{"compound": "LaIrAs", "space_group": "P63/mmc", "method": "DFT (r2SCAN)", "interband ε2 at 3 eV": 12, "interband ε2 at 5 eV": 8.5}
{"compound": "Mg5RhPt6", "space_group": "Immm", "method": "DFT (r2SCAN)", "interband ε2 at 0.5 eV": 107, "interband ε2 at 0.75 eV": 73, "interband ε2 at 1 eV": 49, "interband ε2 at 1.25 eV": 42, "interband ε2 at 1.5 eV": 31, "interband ε2 at 2 eV": 21}
{"compound": "Zr4Rh", "space_group": "I4/m", "method": "DFT (r2SCAN)", "interband ε2 at 3 eV": 14, "interband ε2 at 5 eV": 10}
{"compound": "Ti4AsN3", "space_group": "P63/mmc", "method": "DFT (r2SCAN)", "interband ε2 at 3 eV": 7.2, "interband ε2 at 5 eV": 8.7}
{"compound": "SrIrAl3", "space_group": "Imma", "method": "DFT (r2SCAN)", "interband ε2 at 0.5 eV": 21, "interband ε2 at 0.75 eV": 17, "interband ε2 at 1 eV": 12, "interband ε2 at 1.25 eV": 15, "interband ε2 at 1.5 eV": 16, "interband ε2 at 2 eV": 19}
{"compound": "Sc2VC3", "space_group": "Pbam", "method": "DFT (r2SCAN)", "interband ε2 at 3 eV": 9.9, "interband ε2 at 5 eV": 9.1}
{"compound": "CaCu4Zn", "space_group": "F-43m", "method": "DFT (r2SCAN)", "interband ε2 at 0.5 eV": 71, "interband ε2 at 0.75 eV": 36, "interband ε2 at 1 eV": 25, "interband ε2 at 1.25 eV": 16, "interband ε2 at 1.5 eV": 12, "interband ε2 at 2 eV": 19}
{"compound": "La2Cu3Si3", "space_group": "Amm2", "method": "DFT (r2SCAN)", "interband ε2 at 0.5 eV": 28, "interband ε2 at 0.75 eV": 31, "interband ε2 at 1 eV": 30, "interband ε2 at 1.25 eV": 24, "interband ε2 at 1.5 eV": 18, "interband ε2 at 2 eV": 15}